Calculated properties

We ran r2SCAN+rVV10 on CsHf12Ge12Sb8Te4 in Fmmm and found that its weighted surface energy γ̄ (Wulff shape) is 0.47 J/m², its dominant facet family's share of the equilibrium crystal shape (ECS) area is 71 %, its Wulff shape flatness is 5.34, its elongation of the Wulff shape is 1.01, its Wulff crystal sphericity is 0.61 and its energy of formation for a particle 5 nanometres in size is -0.487 eV atom⁻¹. We ran r2SCAN+rVV10 on SnGe4Si3 in P6_3mc, no. 186 and found that its net magnetization is 0.00 Bohr magnetons per atom. When Pa3CsO2N4 in C2/m, no. 12 is calculated with r2SCAN+rVV10, the net magnetization is 0.00 Bohr magnetons per atom. When CrSrF4 in I4/mcm, no. 140 is calculated with r2SCAN+rVV10, the heat of formation is -3.54 eV atom⁻¹.